Calculated properties

Compound	Space group	Case	Functional	Remark	Result
RuAl (ruthenium monoaluminide)	Pm-3m, cubic	substitutional Rh on the Ru site (Rh_Ru), chemical potentials bounded by the elemental phases or spontaneous vacancy formation, competing compounds not considered	RPBE on r²SCAN geometries	not checked against measurements	solution energy (Ru-rich, Rh from bulk Rh) -1.00 eV; solution energy (Al-rich, Rh from bulk Rh) -2.26 eV
β-Ga2O3	C2/m	S on O's site next to a vacancy of Ga, on the Ga site with 4 O neighbours at a mean 1.84 Å and the O site with 3 Ga neighbours at a mean 1.87 Å, net spin 0 μB at charge +3 and 1 μB at charge +2	HISS	it has rearranged away from the named sites; the same atoms are lower as another defect; one charge is never the lowest (negative U); this method missed its lab check	transition level above valence band (+3/+2) 4.15 eV; transition level below conduction band (+3/+2) 1.24 eV
CaF2 (calcium difluoride)	Fm-3m, cubic	substitutional Y on the Ca site (Y_Ca), total magnetization (μB): 1 for q = 0, 0 for q = -1, metastable minimum for q = 0	HISS	one charge is never the lowest (negative U)	mass-weighted displacement ΔQ between the charge states (0/-1) 2.72 amu^½ Å; largest displacement of an atom between the charge states (0/-1) 0.37 Å
α-aluminium oxide	R-3c, rhombohedral	Zr–N complex (Zr_Al–N_O), charge +1, spin 1/2, about C1 symmetry, nucleus: Zr with 5 O at 1.97 to 2.17 Å and 1 N at 2.18 Å, part of the defect, 2.18 Å from the atom with the most spin	r²SCAN on HSE06 geometries	the isotropic part lacks core polarization; in a test radical the isotropic part was over 25% off the all-electron value	axial ⁹¹Zr hyperfine coupling b (A∥ = a + 2b) -12.0 MHz
HCOOH* → CHOH* + O* on EtCp-precovered Ir(111) (1.9 EtCp/nm²)	-	simulation cell of 1.61 nm² in the surface plane	harmonic transition-state theory on RPBE//rev-vdW-DF2	-	log10 of the forward rate constant in s⁻¹ (200 °C) -6.8; log10 of the forward rate constant in s⁻¹ (300 °C) -3.8; log10 of the forward rate constant in s⁻¹ (400 °C) -1.7; log10 of the backward rate constant in s⁻¹ (300 °C, per site at unit coverages) 3.9
O vacancy with added 2 F near the interface of SiO2 on Si0.5Ge0.5(001) strained to Si	-	0.3 Å from interface 1 on the Si0.5Ge0.5 side	DFT-HSE06	one site in one model; one charge is only metastable; this method missed its lab check	transition level above valence band of Si0.5Ge0.5 (+2/+1) -0.22 eV; transition level above valence band of Si0.5Ge0.5 (+2/0) -0.86 eV; transition level above valence band of Si0.5Ge0.5 (+1/0) -1.50 eV
Ni2Al3	P-3m1, trigonal	substitutional Cu on the Ni site (Cu_Ni)	PBEsol on r²SCAN geometries	not checked against measurements	solution energy (against bulk Cu and bulk Ni) 0.82 eV
anatase cell of 12 TiO2 units with 4 Zn and 8 Ta occupying Ti positions	-	stress-free, lowest-energy arrangement identified	DFT-PBEsol	the same calculation in r2SCAN+rVV10 missed its lab check; these methods wrongly put other TiO2 phases below rutile	energy relative to the rutile phase 65.2 meV per formula unit